Formula; Space group; Case; Theory; Result; measured
B2 HfPt; Pm-3m; -; r2SCAN, for the best-conducting or the mean polarisation; energy of the first plasmon for the polarisation of highest conductivity or averaged over polarisations 2.82 eV; -
rhombohedral Hf3S4 (hafnium sulfide); #160; -; r2SCAN; average volume per atom 19.6 Å³ per atom; -
triclinic ordered Ge1.5Si0.5Te3; #1; -; r2SCAN+rVV10; ΔH_f -0.06 eV atom⁻¹; -
trigonal CaBiTe4 (calcium bismuth telluride); #164; -; HSE06; theoretical band gap 0.97 eV; -
CuScO3; Pnma; -; r2SCAN+U with independent particles and r2SCAN+U's gap; "difference in optical absorption threshold between polarizations 0.00 eV; ε_∞ (IPA) 10.40; α(589 nm) 43.44 per μm; photovoltaic efficiency limit for an absorber thickness of 50 nm 29.5 %"; -
trigonal B4LiNO2Sc4; #164; -; PBEsol; magnetic moment 0.00 μB per atom; -
BaCu2O4; Fmmm; -; r2SCAN+U; ΔH_f -1.40 eV atom⁻¹; -
monoclinic Cs4Ga2Hg3In2Te12Zn; #15; -; r2SCAN; bulk modulus B 21 GPa; -
tetragonal Hf-Rh-Cu compound HfRhCu2; #139; -; r2SCAN; ΔH_f -0.48 eV atom⁻¹; -
cubic Ni-Ga compound NiGa2; #225; spin-orbit: if heavy; linear response in r2SCAN; r2SCAN electron-phonon coupling constant λ including any spin-orbit correction 0.42; -
trigonal gallium selenide; #164; -; HSE06+D3; theoretical band gap 1.57 eV; GaSe (phase not stated): band gap 2.13 eV (0 K)
rhombohedral Co-Be-Ga compound CoBe8Ga; #166; -; r2SCAN; average volume per atom 8.9 Å³ per atom; -